r²SCAN + spin-orbit coupling gives Cs2CdSnI6 (space group Fm-3m) an energy separation of the spin-split valence bands of 0.00 meV, a valence-band linear Rashba/Dresselhaus spin-splitting coefficient of 0.00 eV Å, a spin splitting ΔCB of 0.00 meV and a coefficient α of the linear-in-k spin splitting in the conduction band of 0.00 eV Å.
r²SCAN + spin-orbit coupling predicts that HSCl7 (space group P-1) has an energy separation of the spin-split valence bands of 0.00 meV, a valence-band linear Rashba/Dresselhaus spin-splitting coefficient of 0.00 eV Å, a spin splitting ΔCB of 0.00 meV and a coefficient α of the linear-in-k spin splitting in the conduction band of 0.00 eV Å.
r²SCAN + spin-orbit coupling gives CsKPoO3 (space group P-3m1) an energy separation of the spin-split valence bands of 0.00 meV, a valence-band linear Rashba/Dresselhaus spin-splitting coefficient of 0.00 eV Å, a spin splitting ΔCB of 0.00 meV and a coefficient α of the linear-in-k spin splitting in the conduction band of 0.00 eV Å.
r²SCAN + spin-orbit coupling predicts that AcMg2VN4 (space group Pmn21) has an energy separation of the spin-split valence bands of 0.00 meV and a spin splitting ΔCB of 11 meV.
r²SCAN + spin-orbit coupling predicts that Ba2Ce3S8 (space group C2/m) has an energy separation of the spin-split valence bands of 0.00 meV, a valence-band linear Rashba/Dresselhaus spin-splitting coefficient of 0.00 eV Å, a spin splitting ΔCB of 0.00 meV and a coefficient α of the linear-in-k spin splitting in the conduction band of 0.00 eV Å.
r²SCAN + spin-orbit coupling gives Ca(N3)2·2H2O (space group P21/c) an energy separation of the spin-split valence bands of 0.00 meV, a valence-band linear Rashba/Dresselhaus spin-splitting coefficient of 0.00 eV Å, a spin splitting ΔCB of 0.00 meV and a coefficient α of the linear-in-k spin splitting in the conduction band of 0.00 eV Å.
r²SCAN + spin-orbit coupling predicts that Tl3AsS4 (space group Pnma) has an energy separation of the spin-split valence bands of 0.00 meV, a valence-band linear Rashba/Dresselhaus spin-splitting coefficient of 0.00 eV Å, a spin splitting ΔCB of 0.00 meV and a coefficient α of the linear-in-k spin splitting in the conduction band of 0.00 eV Å.
r²SCAN + spin-orbit coupling gives Na3CuO3 (space group P42/mnm) an energy separation of the spin-split valence bands of 0.00 meV, a valence-band linear Rashba/Dresselhaus spin-splitting coefficient of 0.00 eV Å, a spin splitting ΔCB of 0.00 meV and a coefficient α of the linear-in-k spin splitting in the conduction band of 0.00 eV Å.
r²SCAN + spin-orbit coupling gives orthorhombic NaTaO3 (space group Pnma) an energy separation of the spin-split valence bands of 0.00 meV, a valence-band linear Rashba/Dresselhaus spin-splitting coefficient of 0.00 eV Å, a spin splitting ΔCB of 0.00 meV and a coefficient α of the linear-in-k spin splitting in the conduction band of 0.00 eV Å.
r²SCAN + spin-orbit coupling gives Li3Tl2RhO6 (space group C2/m) an energy separation of the spin-split valence bands of 0.00 meV, a valence-band linear Rashba/Dresselhaus spin-splitting coefficient of 0.00 eV Å, a spin splitting ΔCB of 0.00 meV and a coefficient α of the linear-in-k spin splitting in the conduction band of 0.00 eV Å.
r²SCAN + spin-orbit coupling predicts that CsRb2BAs2 (space group C2/c) has an energy separation of the spin-split valence bands of 0.00 meV, a valence-band linear Rashba/Dresselhaus spin-splitting coefficient of 0.00 eV Å, a spin splitting ΔCB of 0.00 meV and a coefficient α of the linear-in-k spin splitting in the conduction band of 0.00 eV Å.
r²SCAN + spin-orbit coupling gives Fr2Na3H5 (space group C2/m) an energy separation of the spin-split valence bands of 0.00 meV, a valence-band linear Rashba/Dresselhaus spin-splitting coefficient of 0.00 eV Å, a spin splitting ΔCB of 0.00 meV and a coefficient α of the linear-in-k spin splitting in the conduction band of 0.00 eV Å.